First-principles data

We ran r²SCAN on HfInMg (P6_3/mmc) and found that its reflectance (450 nm) is 54 %, its reflectance (550 nm) is 55 %, its reflectance (633 nm) is 50 % and its reflectance (650 nm) is 49 %.

We ran r²SCAN on Ag3Ca5 (I4/mcm) and found that its reflectance (450 nm) is 67 %, its reflectance (550 nm) is 73 %, its reflectance (633 nm) is 77 % and its reflectance (650 nm) is 78 %.

When Ge4Ni15Zr (P4/mmm) is calculated with r²SCAN, the reflectance (450 nm) is 53 %, the reflectance (550 nm) is 64 %, the reflectance (633 nm) is 68 % and the reflectance (650 nm) is 69 %.

When La2Pd4Sb3Sc (P-4m2) is calculated with r²SCAN, the reflectance (450 nm) is 46 %, the reflectance (550 nm) is 43 %, the reflectance (633 nm) is 47 % and the reflectance (650 nm) is 47 %.

When CuMoRh (Imm2) is calculated with r²SCAN, the reflectance (450 nm) is 59 %, the reflectance (550 nm) is 60 %, the reflectance (633 nm) is 57 % and the reflectance (650 nm) is 58 %.

We ran r²SCAN on Ge2LaPdRh (P4/nmm) and found that its reflectance (450 nm) is 46 %, its reflectance (550 nm) is 49 %, its reflectance (633 nm) is 51 % and its reflectance (650 nm) is 52 %.

We ran r²SCAN+rVV10 on AsGeTe3 (P2_1/m) and found that its reflectance (450 nm) is 62 %, its reflectance (550 nm) is 58 %, its reflectance (633 nm) is 56 % and its reflectance (650 nm) is 56 %.

We ran r²SCAN on MoRh2Pd (Pmmn) and found that its reflectance (450 nm) is 69 %, its reflectance (550 nm) is 67 %, its reflectance (633 nm) is 66 % and its reflectance (650 nm) is 66 %.

When AsS3Sc8Se4 (R-3m) is calculated with r²SCAN, the reflectance (450 nm) is 16 %, the reflectance (550 nm) is 31 %, the reflectance (633 nm) is 51 % and the reflectance (650 nm) is 54 %.

We ran r²SCAN on Mg5Au (Cmmm) and found that its reflectance (450 nm) is 86 %, its reflectance (550 nm) is 83 %, its reflectance (633 nm) is 81 % and its reflectance (650 nm) is 80 %.

When AsTeTi (Immm) is calculated with r²SCAN, the reflectance (450 nm) is 52 %, the reflectance (550 nm) is 49 %, the reflectance (633 nm) is 50 % and the reflectance (650 nm) is 50 %.

We ran r²SCAN on As4MgPd3Sr2 (P-4m2) and found that its reflectance (450 nm) is 27 %, its reflectance (550 nm) is 28 %, its reflectance (633 nm) is 47 % and its reflectance (650 nm) is 50 %.

When P3SiTi2 (P-4m2) is calculated with r²SCAN, the reflectance (450 nm) is 52 %, the reflectance (550 nm) is 53 %, the reflectance (633 nm) is 50 % and the reflectance (650 nm) is 49 %.

When MnCuAuZn (F-43m) is calculated with r²SCAN, the reflectance (450 nm) is 34 %, the reflectance (550 nm) is 69 %, the reflectance (633 nm) is 82 % and the reflectance (650 nm) is 83 %.

When Ca2Pd3Sb2 (C2/m) is calculated with r²SCAN, the reflectance (450 nm) is 42 %, the reflectance (550 nm) is 42 %, the reflectance (633 nm) is 48 % and the reflectance (650 nm) is 49 %.

When AsOsZr (P-62m) is calculated with r²SCAN, the reflectance (450 nm) is 52 %, the reflectance (550 nm) is 51 %, the reflectance (633 nm) is 51 % and the reflectance (650 nm) is 51 %.